Crystal & System & Functional & Remark & Zr 3d5/2 binding energy shift relative to the substrate peak [eV] \\
\hline
clean monoclinic ZrO2(-111) surface & surface Zr atom (bonded to 6 O, and to F of the adsorbate; 1.4 Å below the adsorbate-free surface's top heavy atom; one of 2 alike) beside intact adsorbed SiF4, surface concentration Γ = 0.75 nm⁻² & HSE06 ΔSCF on r²SCAN+rVV10 geometries & its lab check passed, but had no case like this; at best metastable, as a reacted form is lower; less sure for a transition metal in a compound & 0.20 \\